Simulation summary

Within DFT (PBEsol), Fe2Mn3Pt (P-3m1) (-2.4% biaxial strain in the (0001) plane) (remark: doubtful) is found to have a strain energy of 22.17 meV per atom.
Ga5BP4Sb2 (Pmm2) was studied in DFT (r2SCAN), where its mean atomic volume equals 21.1 Å^3/atom.
C4H8N2O2Se (P-1) (+1% biaxial strain in the (010) plane) was studied in HSE06+D3, where its mean atomic volume equals 10.0 Å^3/atom.
Within WC, intermetallic FeAlSn (I4mm, tetragonal) is found to have a net spin moment of 0.33 Bohr magnetons per atom.
Within DFT (PBEsol), LaZnAlGaGe (P4mm) is found to have a mean atomic volume of 19.5 Å^3/atom.
Ti3Sn (Pm-3m) (-1.6% biaxial strain in the (001) plane) was studied in DFT (PBEsol), where its mean atomic volume equals 17.3 Å^3/atom.
Within MACE-MPA-0 (machine-learned potential), the hafnium rhodium silver silicide HfRh4Ag2Si (P4/mmm, tetragonal) (on the lattice of HfRh4Zn2Si) is found to have a Voigt–Reuss–Hill shear modulus of 67.26 GPa, a polycrystalline Young's modulus (Hill) of 187.0 GPa, an elastic stiffness constant C11 of 370.5 GPa, an elastic stiffness constant C12 of 206.7 GPa, an elastic stiffness constant C13 of 270.4 GPa and an elastic stiffness constant C33 of 323.6 GPa.
Within AM05, Li2GaMnSe4 (P2/m) (spins ferromagnetic) is found to have a net spin moment of 0.46 Bohr magnetons per atom.
La4TaAs2Te (P2/m) was studied in hybrid DFT (HSE06), where its computed electronic band gap equals 0.00 eV.
Within PET-OMat-S (machine-learned potential), intermetallic VFeCoAg (Pmmm, orthorhombic) is found to have a Voigt–Reuss–Hill shear modulus of 80.80 GPa, a polycrystalline Young's modulus (Hill) of 202.9 GPa, a Poisson's ratio from the Hill-averaged bulk and shear moduli of 0.256, a longitudinal wave speed cL in a polycrystal of 5.320 km/s, a polycrystalline shear wave velocity of 3.047 km/s and an elastic-constant Debye temperature TD of 428.1 K.
Ti2Co2Cu2GaAl (P-4m2, tetragonal) was studied in DFT (r2SCAN), where its unit-cell edge length a equals 4.152 Å, its lattice parameter c equals 5.885 Å, its crystallographic density Dx equals 7.159 g/cm3 and its mean nearest-neighbour (NN) spacing equals 2.539 Å.
Within rev-vdW-DF2+SOC, MgZrRhIn (F-43m) is found to have an electron band mass of 0.72 m_0.
Within BLYP, the bismuth ruthenium iron oxide Bi3RuFe2O9 (C2/m, monoclinic) is found to have a net spin moment of 0.59 Bohr magnetons per atom.
intermetallic FePd4Ni4 (C2/m, monoclinic) was studied in DFT (PBEsol), where its density of states within about 0.2 eV of the Fermi energy equals 1.140 states/eV per atom, its spin polarization ratio near the Fermi energy equals -71.38 %, its Voigt–Reuss–Hill shear modulus equals 83.77 GPa, its polycrystalline Young's modulus (Hill) equals 221.7 GPa, its largest on-site spin moment equals 3.119 μ_B and its Poisson's ratio from the Hill-averaged bulk and shear moduli equals 0.323.
PtSeTe (C2/m, monoclinic) was studied in vdW-DF3-opt1, where its density of states within about 0.2 eV of the Fermi energy equals 0.389 states/eV per atom.
LiNa2AgO2 (I4/mmm) was studied in MS0, where its formation energy per atom equals -1.20 eV/atom.